Computed values

Sr$_{2}$Pd$_{4}$GeAs$_{3}$ (C222), substitutional La on the Sr site (La$_{Sr}$), 1 in every 6 substituted by GGA-PBEsol => density of states within about 0.4 eV of the Fermi level 0.510 states/eV per atom
FeCo$_{2}$NiSe$_{6}$ (R3), substitutional Pt on the Co site (Pt$_{Co}$) (site 2 of 2), 1 in every 6 substituted by r²SCAN => density of states within about 0.4 eV of the Fermi level 0.561 states/eV per atom
Zr$_{3}$CrAl$_{2}$C$_{2}$ (P3m1), substitutional Fe on the Cr site (Fe$_{Cr}$), 1 in every 4 substituted by r²SCAN => density of states within about 0.4 eV of the Fermi level 0.392 states/eV per atom, spin polarisation near the Fermi level 4.21 %, net spin moment of the cell 7.674 μB, largest spin moment on one atom 2.408 μB
Co$_{2}$NiCuAl$_{4}$ (Amm2), substitutional In on the Al site (In$_{Al}$) (site 1 of 2), 1 in every 16 substituted by HSE => density of states within about 0.4 eV of the Fermi level 0.261 states/eV per atom
MgZr$_{2}$In (I4/mmm) by r²SCAN => density of states within about 0.4 eV of the Fermi level 0.846 states/eV per atom
WMo$_{3}$S$_{2}$Te$_{6}$ (Pm), neutral vacancy on the Mo sublattice (V$_{Mo}$) (site 1 of 3), cell size N$_{atoms}$ = 24 by DFT-LDA => density of states within about 0.4 eV of the Fermi level 0.440 states/eV per atom
V$_{5}$MnSi$_{2}$ (P-4m2), substitutional As on the Si site (As$_{Si}$), 1 in every 8 substituted by HSE (remark: doubtful: the average over energy may be far from the value at the Fermi level itself, and can even change the other way) => density of states within about 0.4 eV of the Fermi level 0.345 states/eV per atom
YCuAl (P-62m), neutral Cu vacancy (next to 6 Al and 3 Y), 27-atom cell by MGGAC => density of states within about 0.4 eV of the Fermi level 0.500 states/eV per atom
V$_{6}$PtIn (Pm-3), substitutional Pd on the Pt site (Pd$_{Pt}$), 1 in every 4 substituted by r2SCAN+D3(BJ)+SOC => density of states within about 0.4 eV of the Fermi level 1.180 states/eV per atom
Ti8N4O (P-4m2), neutral Ti vacancy (next to 3 N and 1 O), 26-atom cell by r²SCAN (remark: doubtful: the average over energy may be far from the value at the Fermi level itself, and can even change the other way) => density of states within about 0.4 eV of the Fermi level 0.554 states/eV per atom
HfNb$_{2}$Sb (Cmcm), substitutional Sn on the Sb site (Sn$_{Sb}$), 25% Sn doping by HSE => density of states within about 0.4 eV of the Fermi level 0.518 states/eV per atom
beta-ThSi$_{2}$ by r²SCAN => density of states within about 0.4 eV of the Fermi level 0.540 states/eV per atom